Simulation summary

formula	space group	theory	remark	magnetic moment per atom [μB/atom]
CuAuTe2Se2	P2_1/m, #11	r2SCAN+rVV10	-	0.00
TmZr2Sn	Cmcm, #63	r2SCAN	4f moments left out	0.00
Fe8Co2Si	C2/m, #12	r2SCAN	-	2.21
Sc2Tc3Si4	P2_1/c, #14	r2SCAN	-	0.00
(CH7N4)2(C3H2N8)	P2_1, #4	r2SCAN	-	0.00
spinel MnRh2O4	-	r2SCAN+U	-	0.00
YbSn3	Pm-3m, #221	r2SCAN	-	0.00
Rb2AuCd	R3m, #160	vdW-DF3-opt2	-	0.00
Ba4O3	R-3m	r2SCAN+rVV10	-	0.00
CrB-type ThRu	-	r2SCAN	-	0.00
Be2SiO4	R-3, #148	r2SCAN	-	0.00
Y4Ni2InSi4	C2/m	r2SCAN	-	0.00
AgInGeS4	I-4	r2SCAN+rVV10	-	0.00
kotoite-type Co3(BO3)2	-	HSE06	the magnetic order is undecided	0.27
RbCd4As3	R-3m, #166	r2SCAN	-	0.00
Zr5Au3	P4/mmm, #123	r2SCAN	the magnetic order is undecided	0.15
Ra2ZrS4	I4/mmm, #139	r2SCAN+rVV10	-	0.00
Sc3CoC4	Immm, #71	r2SCAN	-	0.00
Tl2PbZrS4	C2/c, #15	r2SCAN	-	0.00
Sr2GeTe2S2	P2_1/m, #11	r2SCAN+rVV10	-	0.00
HfSe3	P21/m	r2SCAN+rVV10	-	0.00
Lu3CO2	C2/c, #15	r2SCAN	-	0.00
Pr5Pd2Bi	I4/mcm	r2SCAN+rVV10	4f moments left out	0.00
Cd3PI2Cl	Pm, #6	r2SCAN+rVV10	-	0.00
MnFeCo2	Fm-3m, #225	r2SCAN	-	2.28
InSnBi	Pnma	r2SCAN+rVV10	-	0.00
AgIn3As2Te2	P-4m2	r2SCAN	-	0.00
Th6PdC4	Cmcm, #63	r2SCAN	-	0.00
Y2Th	R-3m, #166	r2SCAN	-	0.00
Y2AuAl	Fm-3m, #225	r2SCAN	-	0.00
IrAs2	P-1	r2SCAN+D4	-	0.00
Pb2Mn2CrO9	P-1	r2SCAN+U	the magnetic order is undecided	0.43